First-principles data

compound & symmetry & method & remark & mixing enthalpy with respect to Cmmm SrMgZn2F8 and Cmmm SrMgZn2H8 [meV/atom] \\
\hline
SrMgZn2HF7 & #38 & PET-MAD-S 1.6+D3(BJ) (machine-learned potential) & doubtful: the cell and its end members may not have kept one structure & -5.376 \\